Task: estimate the r2SCAN meta-GGA result for the Mg-In-Ga compound MgIn₂Ga in Cmce.
Answer: volume per atom 22.8 A^3/atom